Calculated properties

Ni5InSe in P4/mmm / DFT (r2SCAN) / Im ε$_{inter}$ at ħω = 0.5 eV 66 / Im ε$_{inter}$ at ħω = 0.75 eV 61 / Im ε$_{inter}$ at ħω = 1 eV 63 / Im ε$_{inter}$ at ħω = 1.25 eV 43 / Im ε$_{inter}$ at ħω = 1.5 eV 29 / Im ε$_{inter}$ at ħω = 2 eV 17